First-principles data

Within PBEsol, Nd$_{2}$V$_{2}$O$_{7}$ in Fd$\bar{3}$m is found to have an E$_{f}$ of -2.96 eV per atom.